Computed values

With r2SCAN+rVV10, we obtain for CdHgTe<sub>2</sub> (space group Pmn2<sub>1</sub>, #31) (remark: without LO-TO splitting) a top optical phonon of 153 cm⁻¹.
With r2SCAN, we obtain for Cs<sub>2</sub>SnI<sub>6</sub>O<sub>18</sub> (space group R-3, #148) (remark: without LO-TO splitting) a top optical phonon of 832 cm⁻¹.
With r2SCAN, we obtain for Li2Si2O5 (space group Ccc2) (remark: without LO-TO splitting) a top optical phonon of 1175 cm⁻¹.
With r2SCAN, we obtain for PtGeSe (space group Pca2<sub>1</sub>, #29) (remark: without LO-TO splitting) a top optical phonon of 260 cm⁻¹.
Calculations on CuSrSb (space group P6<sub>3</sub>/mmc, #194) with r2SCAN+rVV10 (remark: without LO-TO splitting) yield a top optical phonon of 188 cm⁻¹.
With r2SCAN+rVV10, we obtain for UMgBa<sub>3</sub>S<sub>6</sub> (space group R-3c, #167) (remark: without LO-TO splitting) a top optical phonon of 322 cm⁻¹.
With r2SCAN, we obtain for SnGeO4 (space group Cmmm) (remark: without LO-TO splitting) a top optical phonon of 808 cm⁻¹.
With r2SCAN, we obtain for AlCdLa<sub>3</sub>S<sub>7</sub> (space group P6<sub>3</sub>, #173) (remark: without LO-TO splitting) a top optical phonon of 464 cm⁻¹.